First-principles data

PBEsol gives Na₂LaYS₄ [P2/m] a calculated band gap Eg of 2.28 eV.
r²SCAN-L predicts that a (101̄0)-oriented film of Sc₃NiAl₃Si₂ (slab thickness of about 11 Å, indexed in the ordered cell, Sc atoms nearest the surface replaced with Y) has a calculated band gap Eg of 0.00 eV.